Calculated properties

gallium zinc oxide (amorphous, 1 Ga per 2 Zn), O atom (bonded to 2 Ga and 1 Zn; 3.69 Å from the defect) at interstitial H (charge +1; as a hydroxyl; nearest metals Ga at 2.2 Å, Ga at 2.4 Å, Zn at 2.5 Å, Zn at 2.7 Å and Zn at 2.9 Å); LAK on r²SCAN geometries (remark: such values missed their lab check; a learned potential made the glass); C_Q (e²qQ/h) of ¹⁷O 4.23 MHz
gallium zinc oxide (amorphous, 5 Ga per 1 Zn), O atom (bonded to 3 Ga; 2.58 Å from the defect) at interstitial H (charge -1; as a hydroxyl; nearest metals Ga at 2.4 Å, Ga at 2.5 Å, Ga at 2.9 Å, Ga at 3.0 Å and Ga at 3.2 Å); r2SCAN (remark: such values missed their lab check; a learned potential made the glass; metals trap two of the electrons; includes a lasting rearrangement of the glass); C_Q (e²qQ/h) of ¹⁷O 3.24 MHz; quadrupolar asymmetry parameter ηQ 0.60